Computed values

formula & space group & system & theory & remark & result \\
\hline
SrHfP2O8 & P-3m1 & - & r2SCAN meta-GGA & - & frequency of the lowest Γ-point optical mode (negative values denote imaginary frequencies) -36.11 cm-1; relative permittivity εr (electronic contribution, averaged over directions) 2.887; orientationally averaged refractive index in the long-wavelength limit 1.699; Δn (ne − no) 0.005 \\
Nb2Mo2CN3 & P3m1 & - & PET-MAD-S 1.6 (machine-learned potential) & - & frequency of the lowest Γ-point optical mode (negative values denote imaginary frequencies) 113.8 cm-1 \\
Sc4Te3 & R-3m, rhombohedral & in the unit cell of Sc4Se3 & rVV10 & - & frequency of the lowest Γ-point optical mode (negative values denote imaginary frequencies) 79.94 cm-1 \\
Ti2VSi3 & Amm2, orthorhombic & P = 4 GPa & r2SCAN meta-GGA & - & frequency of the lowest Γ-point optical mode (negative values denote imaginary frequencies) 163.8 cm-1 \\
Ir2RhAl3 & Cmmm & -2% biaxial strain in the (001) plane & HSE06 hybrid DFT & - & frequency of the lowest Γ-point optical mode (negative values denote imaginary frequencies) 116.7 cm-1 \\
MnSnAl & P42/mmc, tetragonal & in the unit cell of MnGaAl & HSE12s & doubtful & frequency of the lowest Γ-point optical mode (negative values denote imaginary frequencies) -71.51 cm-1 \\
wurtzite-kesterite silver zinc tin sulfide & - & +0.75% (001) biaxial strain & DFT (PBEsol) & - & frequency of the lowest Γ-point optical mode (negative values denote imaginary frequencies) 36.53 cm-1 \\
MoPtAl2 & P4/mmm, tetragonal & - & r2SCAN meta-GGA & - & frequency of the lowest Γ-point optical mode (negative values denote imaginary frequencies) 113.1 cm-1 \\